DFT results

Crystal & System & Theory & Remark & log10 of the equilibrium fractional coverage by the intact molecule at 250 °C, ignoring reactions \\
\hline
bare Ru(0001) slab & methoxo(methyl)bis(methylcyclopentadienyl)hafnium adsorbed on a full inhibitor layer of bis(dimethylamino)dimethylsilane (bound by SiMe2(NMe2)2 → SiC6H17N2* + ½ H2; 1.9 per nm²), less one molecule per cell,, in-plane cell area 1.57 nm², pressure of the gas 10 Pa & transition-state theory on rev-vdW-DF2//r²SCAN+rVV10 & not checked against measurements; with estimated vibrations & -5.0 \\
methylated amorphous SiO2 (a model of SiOCH), with 2.8 Si-CH3 and 1.4 OH per nm² & RuO4 adsorbed on a full inhibitor layer of octylphosphonic acid (bound by OctPO3H2 + OH* → PC8H18O3* + H2O; 0.7 per nm²), 1.45 nm² cell, gas at 10 Pa & transition-state theory on rev-vdW-DF2//r²SCAN+rVV10 & not checked against measurements; one patch of a glass that a learned potential made; the slab may have a lower form; with estimated vibrations & -9.4 \\